First-principles data

CaZn2Ge2 (space group I4/mmm), r2SCAN structure / r2SCAN+SOC / product ρλ of resistivity and mean free path (constant mean free path, along a): 22.6 ×10⁻¹⁶ Ω m² / product ρλ of resistivity and mean free path (constant mean free path, along c): 27.3 ×10⁻¹⁶ Ω m² / product ρλ of resistivity and mean free path (constant mean free path, from the conductivity's mean over directions): 24.0 ×10⁻¹⁶ Ω m²
HfN (space group Fm-3m), O bound to the Hf vacancy, O with 3 Hf and 4 N neighbors / r2SCAN+rVV10 on rescaled r2SCAN geometries (remark: not checked against measurements; a site further from the vacancy may bind it more) / binding energy of interstitial O to the vacancy (positive if they attract, without zero-point energy): 0.08 eV / binding energy of interstitial O to the vacancy (positive if they attract, with zero-point energy from r2SCAN): 0.10 eV
gaseous ScH2(OH), name: dihydrido(hydroxo)scandium / PBE0-D3(BJ)//ωB97X-D3(BJ) (remark: not checked against measurements) / vertical ionization energy: 9.36 eV / adiabatic ionization energy (the cation is rearranged): 7.05 eV / vertical electron affinity: 0.44 eV / adiabatic electron affinity: 0.68 eV / anion vertical detachment energy: 0.91 eV
bare Mo(110), surface Mo atom (bonded to 10 Mo, and to N of the adsorbate; 0.1 Å above the adsorbate-free surface's top heavy atom) beside intact adsorbed HNMe2, coverage 0.89 per nm² / r2SCAN ΔSCF on r2SCAN+rVV10 geometries (remark: its lab check passed, but had no case like this) / core-level Mo 3d5/2 binding energy (from the Fermi level, calibrated to one measured line): 227.84 eV / core-level Mo 3d5/2 binding-energy shift (relative to the substrate's own line): -0.05 eV / initial-state part of the Mo 3d5/2 shift (relative to the substrate's own line): 0.09 eV / final-state (screening) part of the Mo 3d5/2 shift (relative to the substrate's own line): -0.14 eV
wurtzite GaN with 4.17% Zn and 2.08% Ta on the cation sublattice, unstressed, disorder represented by a single Ga$_{45}$Zn$_2$TaN$_{48}$ quasirandom cell / DFT (PBEsol) (remark: not checked against measurements) / static permittivity perpendicular to c (at fixed strain): 10.46 / static permittivity along c (at fixed strain): 11.73
the gas-phase reaction MoOF4 + SiF(OSiH3)3 → Mo(OSi(OSiH3)3)F5, second reactant: a molecular model of a fluoride; surface modeled: silica / transition-state theory with Eckart tunneling on r2SCAN-D4//ωB97X-D3(BJ) (ωB97X-V for some structures) (remark: not checked against measurements) / log10 of the rate constant in cm³ molecule⁻¹ s⁻¹ (100 °C, high-pressure limit): -30.7 / log10 of the rate constant in cm³ molecule⁻¹ s⁻¹ (200 °C, high-pressure limit): -27.5 / log10 of the rate constant in cm³ molecule⁻¹ s⁻¹ (300 °C, high-pressure limit): -25.5 / log10 of the rate constant in cm³ molecule⁻¹ s⁻¹ (400 °C, high-pressure limit): -24.0
amorphous TiO$_2$ with 4.1 OH per 100 Å² of surface, tricarbonyl(trimethylenemethane)ruthenium adsorbed on a full inhibitor layer of butanethiol (bound by BuSH + OH* → C4H9S* + H2O; 2.7 per nm²), simulation cell cross-section 1.46 nm² / r2SCAN+rVV10 (remark: not checked against measurements; one patch of a glass that a learned potential made) / molecular adsorption energy (negative if bound): -0.76 eV
initially bare W(110), after adsorbing 10.6 O per nm², removal of one surface atom as WO2(g), 0.85 nm² cell / RPBE//r2SCAN+rVV10 (remark: not checked against measurements; an upper bound) / removal energy (at the easiest site found, with any ligands taken from the surface): 7.11 eV
Ru(0001) with 1.0 Cl per nm² on its terrace, etch step *RuCl3 + *Cl → RuCl4(g) (the Ru is an adatom, and takes Cl from the terrace), 1.01 nm² cell / rev-vdW-DF2//r2SCAN+rVV10 (remark: not checked against measurements; a structure isn't fully relaxed; the open-shell product is less sure) / desorption energy of the gaseous product (from its lowest adsorbed form found): 6.35 eV
a free-standing (110) film of 8 cation layers cut from monoclinic (P21/c) HfO2, with 1 HCl taken up on each face per 38 Å² cell / r2SCAN+rVV10 (remark: not checked against measurements; sensitive to the arrangement of H; the k-mesh can miss a band edge) / electron affinity (from the bulk band edge, mean of both faces): 3.63 eV
amorphous InGaZnO$_4$ with a low mass density of 5.53 g cm⁻³, O atom (bonded to 1 In and 2 Ga at 1.83 to 2.08 Å), pristine structure from quench run 8 / r2SCAN with semicore states (remark: such values missed their lab check; a learned potential made the glass) / quadrupole coupling C_Q of ¹⁷O: 4.78 MHz
gas-phase ion-pair formation e⁻ + InMe2(SiCl3) → InMe2⁺ + SiCl3⁻ + e⁻ / ωB97M-V//ωB97X-D3(BJ) (remark: not checked against measurements) / thermochemical threshold energy at 0 K: 5.66 eV
zinc-blende InAs (space group F-43m), interstitial Cu ($\mathrm{Cu_{i}}$), charge state +1, free-carrier scattering neglected / PBEsol (partly with r2SCAN force constants) + T-matrix and Boltzmann transport (remark: the same calculation in r2SCAN missed its lab check on dopants that give free carriers; the defect's scattering is probably a little low; the host's gap nearly or wholly closes in this functional) / lattice thermal conductivity at 300 K (1e17 defects/cm³): 20.8 W/(m K) / lattice thermal conductivity at 300 K (1e18 defects/cm³): 20.6 W/(m K) / lattice thermal conductivity at 300 K (1e19 defects/cm³): 18.9 W/(m K) / lattice thermal conductivity at 300 K (1e20 defects/cm³): 13.2 W/(m K) / lattice thermal conductivity at 300 K (1e21 defects/cm³): 6.76 W/(m K)
InCl$_3$ + SiF$_2$ → In(SiClF$_2$)Cl$_2$ (insertion, gas phase) / ωB97X-D3(BJ) / In-Cl distance (reacting bond in the first reactant): 2.28 Å / In-Cl Mayer bond order (reacting bond in the first reactant): 1.06 / Hirshfeld charge on the In in the first reactant: 0.67 e
amorphous In-Zn-O with In:Zn = 5:1, O atom (bonded to 3 In; 3.88 Å from the defect) at interstitial H (charge -1; as H on metal; nearest metals In at 1.9 Å, In at 1.9 Å, Zn at 2.8 Å, Zn at 2.9 Å and In at 3.1 Å) / r2SCAN meta-GGA (remark: not checked against measurements; a learned potential made the glass; usually not the lowest form at this charge; includes a lasting rearrangement of the glass; without the cell's charged background, about 0.2 eV higher per unit of positive charge; with the core hole its sign may differ) / initial-state O 1s binding-energy shift (relative to its element's mean in the defect-free film): -0.38 eV / initial-state O 1s binding-energy shift (relative to the same atom without the defect): -0.03 eV
(benzene)(1,3-cyclohexadiene)ruthenium adsorbed on Si0.5Ge0.5(100)-(2×1), with one H on each dimer atom, coverage 0.82 per nm², reacted: RuC12H15 (with H from the surface, on Si), 3 Ru-C bonds opened / HSE06-D3//r2SCAN+rVV10 (remark: not checked against measurements; one random arrangement of the alloy; other products may be lower) / reactive adsorption energy from the gas (negative if exothermic): -0.71 eV